DFT results

Hf₂TaSnS₈ (P3m1)
functional: rVV10
volume: 22.2 Å³/atom

Hf3Zr3FeBi2 (P-62m)
functional: DFT (LDA)
volume: 20.7 Å³/atom

Au2CuSn4 (R-3m)
functional: HSE03+SOC
volume: 22.8 Å³/atom

Ta₃Ni (Pm3̄n)
functional: DFT-r2SCAN
volume: 16.2 Å³/atom